Computed values

## orthorhombic TiTl2S4 in Pbca, orthorhombic
r2SCAN+rVV10 results
energy offset between the first and second valence bands: 0.00 eV